r²SCAN+rVV10 gives SiPh(OMe)3 adsorbed on hydroxylated monoclinic HfO2(-111), with 2.3 terminal OH and 2.3 bridging OH per nm² (coverage 0.76 per nm², intact) a length of the shortest adsorbate-to-surface O-Hf bond of 2.18 Å, a length of the shortest adsorbate-to-surface Si-O bond of 1.92 Å, a largest adsorption-induced change in Si-O bond length of 0.108 Å, a largest adsorption-induced change in C-O bond length of 0.021 Å and a largest adsorption-induced change in Si-C bond length of 0.012 Å.